NiCu (space group Cmmm, orthorhombic) by DFT (PBE) (remark: doubtful: it includes the strain energy of another functional's geometry) → energy relative to the CuPt-type phase 49.74 meV per atom